NbTi2VO8 (Cm) / r²SCAN (remark: doubtful) / harmonic mean of the directional hole effective masses 6.686 mₑ
ScFeO₂Cl₂, isolated sheet / PBE (remark: not the ground state; doubtful) / EA 6.66 eV
Hf2Zr5N7 (C2/m), -1.2% biaxial strain in the (010) plane / PBEsol / lattice parameter a 10.53 Å / lattice constant b 3.234 Å / lattice constant c 9.500 Å / ρ_calc 9.402 g/cm³ / mean NN distance 2.226 Å / minimum first-shell distance around N 2.206 Å
Mg₄LiAs₃ (P-6m2) / PET-OMAD-S (machine-learned potential) (remark: without LO-TO splitting) / highest Γ-point phonon frequency 494 cm⁻¹
gamma-MoC (P-6m2), +1% uniaxial strain along [0001], other dimensions held / LDA (remark: without LO-TO splitting) / highest Γ-point phonon frequency 612 cm⁻¹
GaScSe₂Te (R3m) / r2SCAN+rVV10 / harmonic mean of the directional hole effective masses 0.597 mₑ
Zn₃MgO₄ (Pmm2) / BLYP+D3 (remark: doubtful) / harmonic mean of the directional hole effective masses 0.636 mₑ
HfSSe (P2/m), -1% uniaxial strain along [001] / GLLB-SC / theoretical smallest valence-to-conduction band gap at the same k-point 1.342 eV